Compound & Symmetry & System & Method & Remark & Result \\
\hline
(Be, Ge)-codoped w-AlN with Be on 12.5% and Ge on 12.5% of cation sites & - & zero external stress, random alloy modelled by one Al$_{36}$Be$_6$Ge$_6$N$_{48}$ SQS & r2SCAN+rVV10 & - & average AIM (Bader) charge of Al 2.50 e; average AIM (Bader) charge of Ge 2.08 e; average AIM (Bader) charge of Be 1.73 e; average AIM (Bader) charge of N -2.35 e \\
the gas-phase reaction GaH2Me → GaH2 + Me & - & - & ωB97M-V//PBE0-D3(BJ) & not checked against measurements & bond dissociation enthalpy, ΔH_298 317.1 kJ/mol; free energy change ΔG for the reaction at 298 K, 1 bar 273 kJ/mol; free energy change ΔG for the reaction at 500 K, 1 bar 241 kJ/mol; free energy change ΔG for the reaction at 700 K, 1 bar 210 kJ/mol \\
slab model of the orthorhombic Pca21 ZrO$_2$ (111) surface (free-standing, 2 cation layers) & - & polar c axis, coverage of 4 H$_2$O per 46 Å² on each face & r2SCAN+rVV10 & not checked against measurements; includes the effect of the field from its faces' net charge & surface excess stress per side of the slab, parallel to the 7.17 Å cell axis (negative if compressive) -0.51 N/m; excess in-plane normal force per unit width per face perpendicular to the 7.17 Å cell edge (positive in tension) 0.26 N/m; absolute off-diagonal in-plane component of the excess stress tensor per face, with one axis along the 7.17 Å cell edge 0.32 N/m \\
4H-SiC & P63mc & Pd on C's site, 4H polytype, hexagonal (h) C site, charge +2, no free-carrier scattering, averaged over directions & HSE06 (partly with r2SCAN force constants) + T-matrix and Boltzmann transport & the same calculation in r2SCAN missed its lab check on dopants that give free carriers; the defect's scattering is probably a little low; from a small supercell, whose images affect the defect strongly & defect concentration for a 10% reduction in lattice thermal conductivity at 300 K 3.1e+18 cm⁻³; defect concentration for a 50% reduction in lattice thermal conductivity at 300 K 4.9e+19 cm⁻³ \\
Al(CH$_3$)ClF* dissociation into AlClF* and CH$_3$* on the Al/Ir-terminated IrAl(110) surface & - & - & rev-vdW-DF2 & this method missed its lab check; an earlier saddle may be higher & E$_a$ from the adsorbed reactant 0.34 eV; E$_a$,app (from the gas-phase reactant) -1.72 eV \\
nitrided SiO$_2$ film on the Si(001) substrate & - & O atom (bonded to 2 Si at 1.63 to 1.65 Å with an angle of 153°; 3.2 Å from the defect's centre; 0.9 Å into the amorphous SiO2 from the interface) at an N dangling bond (backed by two Si) with Se in place of the N (charge 0; 2.1 Å into the amorphous SiO2 from the interface) in a stack & HSE06 ΔSCF & atoms' shifts narrowly missed their lab check; one small model of the interface & O 1s core-level shift relative to the same atom in the defect-free structure 0.12 eV \\
hexagonal lanthanum oxide & P$\bar{3}$m1 & Sb$_\text{i}$ defect, in the lowest-energy configuration along its migration path & PBEsol & not checked against measurements & P$_{min}$ (q = -1, E$_F$ at VBM), lowest principal value of the elastic dipole tensor P$_{ij}$ (P > 0 for expansion) 20.7 eV; second-largest principal value of the elastic dipole tensor P$_{ij}$ at q = -1 with the Fermi level at the valence band edge (positive sign for expansion) 23.8 eV; largest principal value of the elastic dipole tensor in charge state -1 with the Fermi level at the VBM (positive for lattice expansion) 47.0 eV \\
Ru adatom on Rh(110) & - & - & RPBE & the same calculation in r2SCAN+rVV10 missed its lab check on metal adatoms; functionals disagree on its spin & atomic adsorption energy with respect to the isolated atom (negative means binding) -4.821 eV \\
YAl3N4 & Cm & C on Al's site, an ordered alloy, on the 2a site with 4 N neighbours at a mean 1.96 Å, with the pure elements as reservoirs & r2SCAN with HSE06 band edges & not checked against measurements & formation energy with the Fermi level at midgap 4.86 eV; lowest-formation-energy charge state at midgap 1 e \\
AlN(0001), with NH2 on three in four of the top Al atoms and NH3 on the rest, after replacing 6.0 NH2 per nm² by Br & - & 1.00 nm² cell & RPBE//r2SCAN+rVV10 & a rebuilt layer, which a real surface needn't reach; the polar slab has an unscreened field & vacuum level shift relative to the unmodified surface, referenced to the electrostatic potential deep in the slab 1.53 eV \\
polar orthorhombic (Pca21) Hf0.5Zr0.5O2 with Ba on 3.12% of the cation sites and compensating vacancies on 1.56% of the O sites & - & (111) film at +3% biaxial strain, one quasi-random Zr16Hf15BaO63 cell, single domain, axis 1 the long one and 3 along the polarization as counted from fluorite & r2SCAN+rVV10 & not checked against measurements & piezoelectric tensor component e$_{31}$ -3.55 C m⁻²; piezoelectric tensor component e$_{32}$ -2.40 C m⁻²; piezoelectric tensor component e$_{15}$ -0.62 C m⁻²; piezoelectric tensor component e$_{24}$ 0.53 C m⁻² \\
Mo(NMe2)4 adsorbed on α-cristobalite SiO2(101) with 4.9 single silanols per nm² & - & molecular adsorption, coverage 0.61 nm⁻² & r2SCAN+rVV10 & - & Bader net charge on the adsorbed molecule or its fragments 0.11 e; adsorbate-induced shift of the vacuum level -0.58 eV \\
ZnCl_ads → Zn_ads + Cl_ads on the (111) surface of nickel & - & - & rev-vdW-DF2 & this method missed its lab check & E$_a$ from the adsorbed reactant 0.18 eV \\
zircon-type hafnium silicate & - & H$_\text{i}$-Va$_\text{O}$ associate, charge -2, spin 1/2, about C1 symmetry, nucleus: Hf with 1 H at 2.02 Å and 7 O at 2.09 to 2.33 Å, 3.13 Å from the atom with the most spin & PBEsol on HSE06 geometries & - & net unpaired spin inside the atomic Voronoi polyhedron 0.172 electrons \\
CuO(acac)(ads) → CuO(ads) + acac(ads) on Cu(111) & - & acac: acetylacetonate & harmonic transition-state theory on optB88-vdW//rev-vdW-DF2 & the same calculation in rev-vdW-DF2 missed its lab check on barriers; an earlier saddle may be higher & log10(k$_f$/s⁻¹) at 200 °C 4.4; log10(k$_f$/s⁻¹) at 300 °C 6.0; log10(k$_f$/s⁻¹) at 400 °C 7.1; base-10 logarithm of the per-site reverse rate constant in s⁻¹ at 300 °C and unit coverages 12.7 \\
TiN & Fm-3m & Co on Ti's site at the top of the slip by 1/2[1-10] on (110) & r²SCAN & - & local magnetic moment on Co in the site adjacent to the fault plane 1.89 Bohr magnetons; magnetic moment of Co far from the fault 2.02 Bohr magnetons \\
solid Ho(C5H5)3 & - & molecules joined by long bonds, space group P21/c, 8 formula units per primitive cell & PBE0-D4//rev-vdW-DF2 & the same calculation in rev-vdW-DF2 missed its lab check on differences between like compounds & static sublimation energy without vibrational contributions 110.1 kJ/mol; Δ$_{sub}$H at 298 K (approximated by static Δ$_{sub}$E − 2RT) 105.2 kJ/mol; D4 vdW part of the vibrationless sublimation energy 112.1 kJ/mol \\
amorphous multicomponent oxide with In, Ga and Zn cations in a mole ratio of 1:1:2 & - & Zn atom (neighbours O at 1.98, 1.98 and 2.02 Å; H at 1.61 Å; nearest metal Zn at 2.94 Å; 1.61 Å from the defect) at an O vacancy holding one H (charge -1; as H on metal; the missing O was bonded to 1 In, 1 Ga and 2 Zn; nearest metals Zn at 2.1 Å, In at 2.3 Å, Zn at 2.3 Å, Ga at 2.5 Å and Ga at 3.4 Å) & HSE06 on r2SCAN geometries & such values missed their lab check; a learned potential made the glass; metals trap two of the electrons, and in HSE06 such forms are almost never as stable as charge +1; includes a lasting rearrangement of the glass & QCC C_Q for Zn-67 -18.1 MHz; EFG asymmetry parameter η 0.22 \\
SiCl$_3$N(C(CH$_3$)(NCH$_3$))(CH$_3$)* → SiCl$_2$N(C(CH$_3$)(NCH$_3$))(CH$_3$)* + Cl* on the Ni-terminated δ-Ni$_2$Si(100) surface (b < a < c) & - & - & RPBE//rev-vdW-DF2 & DFT didn't follow the whole path & E$_a$,app (from the gas-phase reactant) 0.92 eV \\
ruthenium (Ru) & P6$_3$/mmc & vacancy-trapped bromine, Br coordinated by 12 Ru & r²SCAN & rough, from a coarse k-mesh & Ω$_{rel}$ 5.6 Å^3 \\
slab model of the orthorhombic Pca21 HfO$_2$ (111) surface (free-standing, 5 cation layers) & - & polar c axis, coverage of 1 HCl per 45 Å² on each face & r2SCAN+rVV10 & not checked against measurements; includes the effect of the field from its faces' net charge & surface excess stress per side of the slab, parallel to the 7.11 Å cell axis (negative if compressive) 1.65 N/m; excess in-plane normal force per unit width per face perpendicular to the 7.11 Å cell edge (positive in tension) 1.95 N/m; absolute off-diagonal in-plane component of the excess stress tensor per face, with one axis along the 7.11 Å cell edge 0.12 N/m \\
nitrogen dangling bond with two N–Si back bonds near the interface between SiO$_2$ and Si$_3$N$_4$ & - & 0.4 angstroms inside the Si$_3$N$_4$ (amorphous) from interface 1 & TASK & one site in one model; the glass itself may hold the carrier; the same calculation in HSE06 missed its lab check & defect level (0/-1) above E$_V$ of a-Si$_3$N$_4$ 0.32 eV \\
O vacancy in the vicinity of the a-InGaZnO$_4$/a-SiO$_2$ interface & - & 2-coordinated site (all Si) in amorphous SiO$_2$, 5.6 Å away from interface 2 & HSE06 & one site in one model & total spin moment in charge state +1 1 Bohr magnetons; R$_{min}$(Si-Si) across the vacancy (charge +1) 2.75 Å; peak single-atom spin from Hirshfeld population analysis, on Si, in the +1 charge state 0.34 Bohr magnetons \\
reaction Ti(N(CH3)2)2(Cp)* → Ti(N(CH3)2)2* + (Cp)* on Al-terminated Al3Ti(110) & - & - & harmonic transition-state theory on r2SCAN+rVV10//rev-vdW-DF2 & the same calculation in rev-vdW-DF2 missed its lab check on barriers; may include the slab's own magnetism; the saddle has no imaginary mode on a rigid slab; a much lower path may exist; DFT didn't follow the whole path & log10(k$_f$/s⁻¹) at 200 °C -5.0; log10(k$_f$/s⁻¹) at 300 °C -1.6; log10(k$_f$/s⁻¹) at 400 °C 0.7; base-10 logarithm of the per-site reverse rate constant in s⁻¹ at 300 °C and unit coverages -0.4 \\
ZB indium phosphide & - & Va$_\text{P}$ defect, net spin moment: 0 μB for charge +3, 1 μB for charge +2 & HSE06 & one charge is never the lowest (negative U); such energies were too low in their lab check & vertical emission energy for radiative electron capture at charge state +3 0.43 eV; vertical photoionisation energy for hole release from charge state +3 0.92 eV \\
tetragonal (P42/nmc) HfO2 with Gd on 12.5% of the cation sites and compensating vacancies on 3.12% of the O sites & - & clamped to the polar phase's (111) plane at -2% biaxial strain, in its own lowest orientation, one quasi-random Hf28Gd4O62 cell & PBEsol & the same calculation in r2SCAN+rVV10 missed its lab check; the tetragonal cell is distorted, and is tetragonal only on average & mean static dielectric constant at fixed strain 31.5; static permittivity normal to the film at fixed strain, with its fourfold axis at about 55° to the film's normal 35.0; lowest principal static κ at fixed strain 26.5; intermediate principal component of the static permittivity tensor (clamped) 31.7; maximum principal static dielectric constant, strain-clamped 36.3 \\
GaAs(110) with 1 ML of OH on Ga and 1 ML of H on As (1 ML = one per top-layer atom of that element) & - & C atom (in C6H18HfN3; bonded to 3 H and N; one of 6 alike) of the adsorbed product of the step O-H* + Hf(NMe2)4 → O-Hf(NMe2)3* + HNMe2, coverage = 0.74/nm2 & PBEsol ΔSCF on r2SCAN+rVV10 geometries & its lab check passed, but had no case like this; the surface is metastable, as it has a lower form; the product may have lower forms & C 1s XPS peak position on a binding-energy scale zeroed at the adsorbate-free surface's vacuum level and calibrated with one measured line 290.07 eV \\
amorphous In-Ga oxide (In:Ga = 1:1) & - & Ga atom (neighbours O at 1.85, 1.90, 1.95 and 2.02 Å; H at 1.68 Å; nearest metal In at 3.11 Å; 1.68 Å from the defect) at an O vacancy holding one H (charge +1; as H on metal; the missing O was bonded to 1 In and 3 Ga; nearest metals Ga at 1.8 Å, In at 2.0 Å, Ga at 2.5 Å, Ga at 2.7 Å and Ga at 3.0 Å) & HSE06 ΔSCF on r2SCAN geometries & not checked against measurements; a learned potential made the glass; without the cell's charged background, about 0.2 eV higher per unit of positive charge & gallium 2p core-level binding energy minus its mean value in the film without defects 0.19 eV \\
amorphous Si3N4 with 4.3 NH2 and 4.3 NH per nm² & - & reaction [CH3O3S]* + HfCl4 → Cl* + [CH3O3S]HfCl3 at a full inhibitor layer of methanesulfonic acid (bound by MeSO3H + NH2* → CH3SO3* + NH3; 3.4 per nm²), less one molecule per cell,, 1.16 nm² cell & ωB97M-V//r2SCAN+rVV10 & not checked against measurements; its edge-sharing tetrahedra may be unusually reactive; one patch of a glass that a learned potential made; the slab has a lower form & saddle-point energy relative to the isolated reactants 0.60 eV; energy barrier with respect to the adsorbed state 1.92 eV; energy of the adsorbed products relative to the separated reactants 0.19 eV; overall energy change of reaction from isolated reactants to isolated products 0.51 eV \\
reaction SnF$_3$(NH$_2$)(g) + e⁻ → SnF$_3$⁻(g) + NH$_2$(g) & - & - & ωB97M-V//ωB97X-D3(BJ) & not checked against measurements & reaction threshold energy from thermochemistry at 0 K -1.04 eV \\
insertion MoF$_5$(g) + SiH$_2$(g) → Mo(SiH$_2$F)F$_4$(g) & - & - & ωB97M-V//ωB97X-D3(BJ) & this method missed its lab check on transition metals' reaction enthalpies & enthalpy change from reactants to products at 298 K -279.2 kJ/mol; free enthalpy of reaction Δ$_r$G at 100 °C and 1 bar -223.7 kJ/mol; free enthalpy of reaction Δ$_r$G at 200 °C and 1 bar -208.5 kJ/mol; free enthalpy of reaction Δ$_r$G at 300 °C and 1 bar -193.3 kJ/mol; free enthalpy of reaction Δ$_r$G at 400 °C and 1 bar -178.2 kJ/mol \\
interstitial O in amorphous Ga-Zn oxide (Ga:Zn = 1:5) & - & at a site where it rests at charge 0 as a peroxide ion, with O bonded to Ga at 1.93 Å, Zn at 2.03 Å, Zn at 2.18 Å, and O bonded to Zn at 2.07 Å, Ga at 2.25 Å & r²SCAN & a learned potential made the glass; not checked against measurements, and a related check on crystals missed; a single hole may be bound too weakly; one site in one model & charge-state transition level (0/−) under the CBM 1.25 eV; charge-state transition level (−/2−) under the CBM 0.81 eV; charge-state transition level (0/−) referenced to the VBM 0.05 eV; charge-state transition level (−/2−) referenced to the VBM 0.49 eV \\